Simulation summary

Crystal; Symmetry; System; Theory; Remark; Result
CuInSn2O6; Pmm2; +1.2% uniaxial strain along [001]; DFT-PBEsol; -; net spin moment 0.0 Bohr magnetons per atom
WSSe; -; sheet, -1.2% biaxial strain in its plane; WC; doubtful; valence band maximum below the vacuum level 5.8 eV